[DFT-PBEsol] LiGaSSe (I212121), -3% biaxial strain in the (010) plane (remark: without LO-TO splitting): maximum zone-center phonon frequency (no LO-TO splitting) = 397 cm^-1
[DFT-HSE06] MgTiN2 (R-3m), at 1.5 GPa: computed minimum direct energy gap = 2.598 eV
[EAM (force field)] FeCo4Ni (P3m1) (remark: without LO-TO splitting): maximum zone-center phonon frequency (no LO-TO splitting) = 313 cm^-1
[PET-OMAD-S (machine-learned potential)] LiVTe2 (P63/mmc), +2% biaxial strain in the (0001) plane: strain energy per atom = 6.032 meV per atom, average in-plane stress (tensile positive) = 2.321 GPa
[DFT-PBEsol] CaPdZn (Imma): lowest zone-center optical phonon frequency (negative if imaginary) = 99.25 cm^-1, λe-ph = 0.392, electronic MFP λe (T = 300 K) = 7.636 nm
[DFT (LDA)] Al2Sn2Se3S (Fmm2), -4.5% uniaxial strain along [010]: volume = 23.7 Å^3/atom
[DFT-r2SCAN] Ga3Al2Bi3Sb2 (C2), +1.6% biaxial strain in the (001) plane: a-axis lattice constant = 14.24 angstrom, lattice parameter b = 6.376 angstrom, c-axis lattice parameter = 9.983 angstrom, density ρ = 5.979 g cm⁻³, average distance from each atom to its closest neighbor = 2.708 angstrom, distance from gallium to the closest atom in its first coordination shell = 2.682 angstrom
[DFT (LDA)] TiN (P63/mmc), started as NiAs type: D(E) averaged from about 0.2 eV below to about 0.2 eV above EF = 0.447 states/eV per atom, mean magnitude of the group velocity on the Fermi surface = 4.014 10⁵ m/s